At the PET-OMAD-S (machine-learned potential) level, Na2PtP2 (space group Cmcm, orthorhombic) shows a formation energy from the elements of -0.45 eV atom⁻¹.
According to hybrid DFT (HSE06), Sr2MgAu (space group R3m, rhombohedral) has a formation energy from the elements of -0.38 eV atom⁻¹.
According to PET-OMAD-S (machine-learned potential), Ag2LiAsTeSe3 (space group P1, triclinic) has a formation energy from the elements of -0.21 eV atom⁻¹.
At the MACE-MPA-0+D3(BJ) (machine-learned potential) level, ordered Rb0.5K0.5Sr0.75Ca0.25Bi (space group Fmm2, orthorhombic) shows a formation energy from the elements of -0.67 eV atom⁻¹.
According to MACE-MPA-0 (machine-learned potential), alpha-WB (space group I4_1/amd, tetragonal) has a formation energy from the elements of -0.39 eV atom⁻¹. As measured, it has a formation enthalpy of -71.1 kJ/mol, or -0.368 eV/atom (tetragonal, 298 K).
According to r2SCAN+D3(BJ)-ATM, RbCa2TaO5 (space group Immm, orthorhombic) has a formation energy from the elements of -3.08 eV atom⁻¹.
According to DFT (PBEsol), Rb3AsSe4 (space group I-43m, cubic) has a formation energy from the elements of -0.77 eV atom⁻¹.
According to MACE-MPA-0 (machine-learned potential), ZrWSi (space group P-62m, hexagonal) has a formation energy from the elements of -0.60 eV atom⁻¹.
According to DFT (r2SCAN), TlCu3O2 (space group P-3m1, trigonal) (remark: doubtful: it relaxed to a cell whose proportions differ from the given one's by over 8%) has a formation energy from the elements of -0.52 eV atom⁻¹.
According to DFT (r2SCAN), VRhGa (space group I4mm, tetragonal) has a formation energy from the elements of -0.47 eV atom⁻¹.
At the DFT (r2SCAN) level, Ba2ZrSnO6 (space group Fm-3m, cubic) shows a formation energy from the elements of -3.06 eV atom⁻¹.
At the DFT (r2SCAN) level, V4Cu2CN (space group P-3m1, trigonal) shows a formation energy from the elements of -0.45 eV atom⁻¹.
According to BEEF-vdW, ZnHg3Te4 (space group R3m) has a formation energy from the elements of -0.13 eV atom⁻¹.
According to SevenNet-l3i5 (machine-learned potential), K2ZrTaO6 (space group Fm-3m, cubic) has a formation energy from the elements of -2.55 eV atom⁻¹.
According to SG4, ordered Hf1.5Zr0.5Ge0.5Si0.5 (space group C2, monoclinic) has a formation energy from the elements of -0.82 eV atom⁻¹.
According to PET-MAD-S 1.6 (machine-learned potential), Pt3In (space group P6_3/mmc, hexagonal) has a formation energy from the elements of -0.40 eV atom⁻¹.
According to DFT (LDA), ordered CuAlSe1.5Te0.5 (space group C2, monoclinic) has a formation energy from the elements of -0.53 eV atom⁻¹.
According to PET-OMat-S (machine-learned potential), WV2C3 (space group Amm2, orthorhombic) has a formation energy from the elements of -0.20 eV atom⁻¹.
According to rev-vdW-DF2, Zr2Ni2Si (space group Immm) (remark: doubtful: it includes the strain energy of another functional's geometry) has a formation energy from the elements of -0.69 eV atom⁻¹.
At the DFT (r2SCAN) level, Au2AgZn (space group P4/mmm, tetragonal) shows a formation energy from the elements of -0.16 eV atom⁻¹.
According to PET-OMat-S+D3(BJ) (machine-learned potential), Te4AsP3Se2 (space group Cm, monoclinic) has a formation energy from the elements of 0.05 eV atom⁻¹.
At the PBEsol+D3(BJ)-ATM level, Cs2SnCl4I2 (space group I4/mmm) shows a formation energy from the elements of -1.59 eV atom⁻¹.
According to DFT (PBEsol), Hf4BN (space group Cmmm, orthorhombic) has a formation energy from the elements of -0.82 eV atom⁻¹.
According to DFT (PBEsol), ordered Mg0.75Zn0.25S0.5Te0.5 (space group Pmm2, orthorhombic) has a formation energy from the elements of -0.95 eV atom⁻¹.